amorphous InGaZnO$_4$ cooled from the melt at 270 K/ps, O atom (bonded to 1 In, 1 Ga and 1 Zn; 3.04 Å from the defect) at an O vacancy (charge 0; the missing O was bonded to 2 In and 1 Ga; nearest metals In at 1.7 Å, In at 1.8 Å, Ga at 2.4 Å, Ga at 3.5 Å and In at 3.7 Å) / LAK on r2SCAN geometries (remark: such values missed their lab check; a learned potential made the glass; includes a lasting rearrangement of the glass) / C_Q (e²qQ/h) of ¹⁷O: 4.15 MHz